DFT results

formula & symmetry & system & theory & remark & result \\
\hline
Pt2Pd3Ge2Sn3 & P3m1 & at 6 GPa & LDA & - & density of electronic states g(E) within roughly 0.2 eV on either side of the Fermi level 0.434 states/eV per atom \\
TiSn3Se8 & P-3m1 & -1% uniaxial strain along [1-100] & PBE+D3(BJ) & - & energy relative to the unstrained structure 0.743 meV atom⁻¹; longitudinal stress in uniaxial tension (+) or compression (−) -0.963 GPa \\
Ba2MnTaO6 & No. 123 & - & PET-OMat-S (machine-learned potential) & - & G_H 81.96 GPa; Hill-averaged Young's modulus 201.4 GPa; elastic stiffness constant C11 288.9 GPa; elastic stiffness constant C12 77.98 GPa; elastic stiffness constant C13 78.02 GPa; elastic stiffness constant C33 137.4 GPa \\
PdNiIn3 & No. 156 & +1.5% uniaxial strain along [11-20], other dimensions held & GGA-PBEsol & - & density of electronic states g(E) within roughly 0.2 eV on either side of the Fermi level 0.315 states/eV per atom; energy relative to the unstrained structure 1.978 meV atom⁻¹; longitudinal stress in uniaxial tension (+) or compression (−) 2.289 GPa \\
ordered Hf0.25Zr0.75O2 & No. 47 & at 3 GPa & optB88-vdW & doubtful & harmonic mean of the directional hole effective masses 0.713 mₑ \\
Ti5Se4 & No. 87 & -1.5% biaxial strain in the (001) plane & r²SCAN & - & lattice parameter a 9.535 Å; unit-cell edge length c 3.528 Å; theoretical density 5.748 g/cm³; average distance from each atom to its closest neighbor 2.575 Å; minimum distance from Ti to its nearest neighbors 2.564 Å; distance from Ti to its farthest first-shell neighbor 2.829 Å \\
ZnMn2Se4 & No. 227 & - & WC & - & density of electronic states g(E) within roughly 0.4 eV on either side of the Fermi level 0.390 states/eV per atom; spin polarization ratio near the Fermi energy 78.97 %; largest atomic spin magnetic moment 3.848 μ_B \\
Ta3WC2N2 & Cm & +2.4% biaxial strain in the (100) plane & GGA-PBEsol & - & average volume per atom 11 Å^3/atom \\